Calculated properties

Q: What does r2SCAN+rVV10 give for amorphous Si0.57Ba0.27B0.16OxNy (N/(N+O) = 0.55) (remark: a learned potential made the glass)?
A: The bond length (mean) is 2.158 Å and the formation energy per atom (E_form) is -1.977 eV atom⁻¹.

Q: What does r2SCAN+rVV10 give for amorphous Si58Sr19B18Al5 oxide (remark: a learned potential made the glass)?
A: The bond length (mean) is 1.885 Å and the formation energy per atom (E_form) is -3.002 eV atom⁻¹.

Q: What does r2SCAN+rVV10 give for amorphous Al0.73Ba0.22B0.05OxNy (N/(N+O) = 0.47) (remark: a learned potential made the glass)?
A: The bond length (mean) is 2.176 Å and the formation energy per atom (E_form) is -2.242 eV atom⁻¹.

Task: estimate the r2SCAN+rVV10 result for amorphous Si59Mg27B14 oxynitride with 54% N (remark: a learned potential made the glass).
Answer: bond length (mean) 1.796 Å and formation energy per atom (E_form) -1.868 eV atom⁻¹

Task: estimate the r2SCAN+rVV10 result for amorphous Si0.51Ca0.39B0.1OxNy (N/(N+O) = 0.18) (remark: a learned potential made the glass).
Answer: bond length (mean) 2.016 Å and formation energy per atom (E_form) -2.757 eV atom⁻¹

Task: estimate the r2SCAN+rVV10 result for amorphous Al77Ba15B8 oxynitride with 35% N (remark: a learned potential made the glass).
Answer: bond length (mean) 2.057 Å and formation energy per atom (E_form) -2.461 eV atom⁻¹

Q: What does r2SCAN+rVV10 give for amorphous Si0.69B0.16Ba0.08Ca0.07O1.77 (remark: a learned potential made the glass)?
A: The bond length (mean) is 1.833 Å and the formation energy per atom (E_form) is -2.956 eV atom⁻¹.

Q: What does r2SCAN+rVV10 give for amorphous Si0.59B0.24Na0.17O1.625 (remark: a learned potential made the glass)?
A: The bond length (mean) is 1.752 Å and the formation energy per atom (E_form) is -2.795 eV atom⁻¹.

Task: estimate the r2SCAN+rVV10 result for amorphous Si57Mg37B6 oxynitride with 54% N (remark: a learned potential made the glass).
Answer: bond length (mean) 1.850 Å and formation energy per atom (E_form) -1.913 eV atom⁻¹